Q: What does PET-OMat-S (machine-learned potential) give for the (11-20) surface of B2NP in R3m (5.8 Å film)?
A: The surface energy is -0.04 J/m².

Q: What does PW91 give for the neutral H interstitial in CdSnMoO6 in P312 (27-atom cell, μ_i = μ_i(pure element)) (remark: doubtful: it includes the strain energy of another functional's geometry)?
A: The defect formation enthalpy ΔH_f is -0.99 eV.

Task: estimate the AM05 result for a (001) thin film of AuNiSn (around 12 angstroms thick, outermost tin swapped out for antimony).
Answer: vacuum work function 4.51 eV

Q: What does PBE give for neutral N on the C site in Ti4C3N in Pm-3m (supercell of 32 atoms)?
A: The density of states within about 0.4 eV of the Fermi energy is 0.252 states/eV per atom.

Task: estimate the rSCAN result for the (11-20) Al2NP surface in R3m (3.5 Å thick layer).
Answer: CBM depth below vacuum 3.11 eV

Q: What does HSE06@PBE give for Al4AsP3 in P-43m?
A: The computed VBM–CBM gap is 1.99 eV.

Q: What does r2SCAN give for the (010) GeSiO4 surface in P21/c (4.4 Å thick layer)?
A: The E_vac − E_VBM is 9.08 eV.

Q: What does PBE give for Cd3PbSn2S6 in Pm?
A: The directional harmonic mean hole mass ⟨1/m_h*⟩⁻¹ is 0.563 m_0 and the ΔH_mix relative to Pb2SnS3 (P21/m) and Cd2SnS3 (P21/m) is 14.48 meV atom⁻¹.

Q: What does HSE06@PBE give for Ga6P5As in C2?
A: The computed E_g^dir is 2.142 eV.

Q: What does PBEsol give for the (100) Ni3Fe surface in Pmmn (4.0 Å thick layer)?
A: The computed VBM–CBM gap is 0.00 eV.

Q: What does PBE give for a neutral In-site vacancy (site 2 of 3) in In3AlAs4 in R3m (supercell of 32 atoms)?
A: The computed energy gap between occupied and unoccupied states is 0.000 eV.

Task: estimate the PET-OMat-S (machine-learned potential) result for SiC in P3m1.
Answer: ΔE_f -0.06 eV atom⁻¹
When SiC (β, cubic, F-43m) is measured, the formation enthalpy is -65.3 kJ/mol (298 K).

Q: What does HSEsol give for a sheet of GeSb2Se2Te2 in R3m (1 layer) (remark: doubtful)?
A: The computed E_g^dir is 0.475 eV.

Task: estimate the PBE result for a neutral Te-site vacancy (next to 6 Sb) in a sheet of GeSb2Te4 (supercell of 28 atoms) (remark: doubtful).
Answer: CBM depth below vacuum 4.45 eV

Q: What does PET-MAD-S 1.6 (machine-learned potential) give for Si2GeN4 in Imma?
A: The V/N is 8.8 Å³/atom.

Q: What does PBE give for the (100) Co2Al5 surface in C2/m (8.4 Å thick layer)?
A: The vacuum work function is 4.35 eV.

Task: estimate the PBE+D3(BJ) result for the (11-20) surface of Ga2TeSe in R-3m (5.9 Å film).
Answer: vacuum work function 4.59 eV

Q: What does PBEsol give for the (10-10) Mn3FeTe4 surface in P-3m1 (3.5 Å thick layer)?
A: The surface energy is 0.66 J/m².

Q: What does r2SCAN give for a neutral Ba-site vacancy in Ba2ZrTiO6 in Fm-3m (supercell of 40 atoms) (remark: doubtful: the moment doesn't fit the electron count, so bands are partly filled on this k-mesh)?
A: The total magnetic moment per cell is 0.669 μ_B and the largest local spin magnetic moment μ_spin is 0.035 μ_B.

Task: estimate the r2SCAN result for LaCo2Ge in R-3m.
Answer: density of states within about 0.4 eV of the Fermi energy 0.951 states/eV per atom

Q: What does PBEsol+SOC give for the (0001) Lu surface in P63/mmc (8.0 Å thick layer)?
A: The density of states within about 0.2 eV of the Fermi energy is 2.000 states/eV per atom.

Task: estimate the PET-OMat-S (machine-learned potential) result for La2ScFeO6 in P-6m2 (remark: not the ground state).
Answer: V/N 14.9 Å³/atom

Q: What does PBE give for the (100) GaAl4As5 surface in Imm2 (8.0 Å thick layer) (remark: doubtful: it includes the strain energy of another functional's geometry)?
A: The surface energy is 0.68 J/m².

Q: What does LDA give for the (100) InGa2Al2P5 surface in Imm2 (5.8 Å thick layer)?
A: The average distance from each atom to its closest neighbor is 2.354 angstrom, the film thickness (nucleus to nucleus) is 4.472 angstrom and the shortest nearest-neighbor distance is 2.319 angstrom.